Computed values

We ran binary-encounter-Bethe (BEB) theory on Hartree-Fock orbitals with an ωB97M-V threshold on gaseous SiHFCl2 (name: dichlorofluorosilane) (remark: not checked against measurements) and found that its electron impact energy at maximum σ_ion is 78 eV.